Compound; Symmetry; Case; Theory; Remark; Isotropic hyperfine interaction with the ²⁹Si nucleus [MHz]; ²⁹Si anisotropic HFCC A_aniso (A∥ = A_iso + 2A_aniso) [MHz]
diamond cubic Si; Fd-3m; As on Si's site next to Pt on Si's site, charge -1, spin 1, about C3v symmetry, nucleus: Si with 4 Si at 2.36 to 2.37 Å, 3.8 Å from the atom with the most spin, mean of 6 alike; DFT-HSE06; "the ground state is unsure; sensitive to the k-mesh; rough, as it's sensitive to the k-mesh; the isotropic part lacks core polarization"; -20.2; -1.88